## amorphous indium zinc oxide with an atomic In:Zn ratio of 1:2, Zn atom (bonded to 4 O at 1.90 to 2.02 Å), defect-free, quenched sample 3
r2SCAN with semicore states results
remark: such values missed their lab check; a learned potential made the glass
quadrupole coupling C_Q of ⁶⁷Zn: -10.7 MHz

## amorphous In-Zn oxide (In:Zn = 1:1), Zn atom (bonded to 3 O; to 4 O without the defect; 2.40 Å from the defect) at an O vacancy holding one H (charge +1; as H on metal; the missing O was bonded to 1 In and 2 Zn; nearest metals Zn at 1.8 Å, In at 2.1 Å, Zn at 2.4 Å, Zn at 3.4 Å and Zn at 3.5 Å)
HSE06 on r2SCAN geometries results
remark: such values missed their lab check; a learned potential made the glass; the structure isn't a minimum in HSE06
quadrupole coupling C_Q of ⁶⁷Zn: 47.6 MHz